At the r²SCAN+rVV10 level, a freestanding (111)-oriented cubic Fm-3m HfO$_2$ thin film with a thickness of 5 cation layers (44 Å² surface cell, 2 H$_2$O added to each of the top and bottom faces) (remark: not checked against measurements; the film left that phase as it relaxed, and what it became depends on the search) shows an excess stress per face along the cell's 7.13 Å edge (positive if tensile) of 4.51 N/m, an excess stress per face perpendicular to the cell's 7.13 Å edge (positive if tensile) of 4.58 N/m and a magnitude of the shear excess stress per face along the cell's 7.13 Å edge of 0.08 N/m.